Computed values

InSb(110) (F-43m)/SrTiO3(110) (Pm-3m) interface | r²SCAN+rVV10 | interface separation energy: 0.435 J/m^2 | smallest cross-interface atomic separation: 2.01 angstrom | interface dipole potential step ΔV: -0.0226 eV
Zr(0001) (P63/mmc)/LaCrO3(110) (Pnma) interface | r²SCAN+rVV10 (remark: this method failed a lab check: work of separation) | interface separation energy: 2.72 J/m^2
P-4m2 InGaP2(112) [zincblende (110)] on P-43m Cu3NbS4(110) | r²SCAN+rVV10 with HSE06 band edges | band offset VBM(film) − VBM(substrate): 0.479 eV | band offset CBM(film) − CBM(substrate): -0.319 eV
CaS(100) (Fm-3m)/RbLuO2(0001) (R-3m) interface | r²SCAN+rVV10 | interface separation energy: 0.176 J/m^2 | smallest cross-interface atomic separation: 3.78 angstrom | interface dipole potential step ΔV: 0.579 eV
Ta4AlC3(0001) (P63/mmc)/Cu2O(111) (Pn-3m) interface | r²SCAN+rVV10 (remark: this method failed a lab check: work of separation) | interface separation energy: 3.60 J/m^2
1L-PtSTe/1L-PtSe2 | r²SCAN+rVV10 | Eb: 15.3 meV/Å² | van der Waals gap: 3.60 angstrom | potential step due to the interface dipole: -0.265 eV
Ga0.8125Al0.1875N/Ga0.625Al0.375N interface, coherently strained to (0001)-oriented Ga0.8125Al0.1875N | HSE06 with spin–orbit coupling (remark: this method failed a lab check: barrier for holes) | band offset VBM(first layer) − VBM(second layer): 0.150 eV
CuZn(110) contact to HfS2 monolayer | r²SCAN+rVV10 | unrelaxed work of separation W_sep: 0.488 J/m^2 | equilibrium interlayer distance deq: 2.76 angstrom | WF of the contact: 4.78 eV | vacuum level with the sheet relative to that without it: 0.334 eV
Co(0001) contact to WSSe monolayer (Se side down) | r²SCAN+rVV10 | unrelaxed work of separation W_sep: 0.955 J/m^2 | equilibrium interlayer distance deq: 2.47 angstrom | WF of the contact: 5.14 eV | vacuum level with the sheet relative to that without it: -0.271 eV
amorphous Y0.9Si0.1O1.55 on GaN | r2SCAN (remark: a learned potential made the glass) | dielectric film density: 4.81 g/cm^3 | high-frequency dielectric constant of the insulator: 3.65
Fm-3m Xe(100) on Pm-3m ScF3(110) | r²SCAN+rVV10 with HSE06 band edges | band offset VBM(film) − VBM(substrate): 4.98 eV | band offset CBM(film) − CBM(substrate): 3.16 eV
Pnma YF3(111) on Cmce KO(110) | r²SCAN+rVV10 with HSE06 band edges | band offset VBM(film) − VBM(substrate): -5.51 eV | band offset CBM(film) − CBM(substrate): 0.563 eV
PbTi0.75Zr0.25O3/SrTi0.75Zr0.25O3 interface, coherently strained to (001)-oriented PbTi0.75Zr0.25O3 | a dielectric-dependent hybrid with spin–orbit coupling | band offset VBM(first layer) − VBM(second layer): 1.02 eV | computed bandgap of the first layer: 2.48 eV | computed bandgap of the second layer: 3.67 eV
ErSb(100) (Fm-3m)/TiC(100) (Fm-3m) interface | r²SCAN+rVV10 | interface separation energy: 1.47 J/m^2 | smallest cross-interface atomic separation: 2.28 angstrom | contact potential: -0.434 eV
Sc/In2AsP(110) interface | r²SCAN with HSE06 band edges (remark: this method failed a lab check: a barrier's change between two contacts on one III–V crystal; this method failed a lab check: a barrier's change between two nitrides or other such compounds on Si or Ge) | Schottky barrier to the conduction band: -0.0785 eV | Schottky barrier to the valence band: 0.829 eV
Al(111) (Fm-3m)/AlGaN2(100) (Pmc21) [wurtzite (11-20)] contact | r²SCAN+rVV10 with HSE06 band edges (remark: this method failed a lab check: a barrier's change between two metals on one substrate) | Schottky barrier to the conduction band: 1.67 eV | Schottky barrier to the valence band: 2.72 eV
Al(111) (Fm-3m)/LaRh2(111) (Fd-3m) interface | r²SCAN+rVV10 | interface separation energy: 3.68 J/m^2 | smallest cross-interface atomic separation: 2.43 angstrom | contact potential: 1.06 eV
NiSi2(110) (Fm-3m)/FeNi(001) (P4/mmm) interface | r²SCAN+rVV10 | interface separation energy: 3.96 J/m^2 | smallest cross-interface atomic separation: 2.15 angstrom | contact potential: 0.207 eV
HfO2(100) (P42/nmc) on CuAlS2(110) (I-42d) | r²SCAN+rVV10 with HSE06 band edges | band offset VBM(film) − VBM(substrate): -3.18 eV | band offset CBM(film) − CBM(substrate): -0.00975 eV
SiC(110) (F-43m) on BaMg2P2(0001) (P-3m1) | r²SCAN+rVV10 with HSE06 band edges | band offset VBM(film) − VBM(substrate): 0.462 eV | band offset CBM(film) − CBM(substrate): 0.929 eV
R-3m GeSb2Te4(0001) on F-43m ZnS(110) | r²SCAN+rVV10 with HSE06 band edges | band offset VBM(film) − VBM(substrate): 1.71 eV | band offset CBM(film) − CBM(substrate): -1.46 eV
P42/mnm TaO2(110) on P63mc CdS(11-20), fit 2 | r²SCAN+rVV10 | smallest cross-interface atomic separation: 2.27 angstrom | interface dipole potential step ΔV: -0.573 eV
La5Si3/Si(111) interface | r²SCAN with HSE06 band edges | Schottky barrier to the conduction band: 0.409 eV | Schottky barrier to the valence band: 0.710 eV
1L-CdPSe3/1L-InSe | HSE06 with r²SCAN's spin-orbit shift | computed bandgap of the bottom layer: 2.39 eV | computed bandgap of the top layer: 2.37 eV